Task: estimate the MACE-MPA-0 (machine-learned potential) result for Cd1 Hg2 Te4 Zn1 (space group R3m, no. 160).
Answer: formation energy from the elements -0.3 eV per atom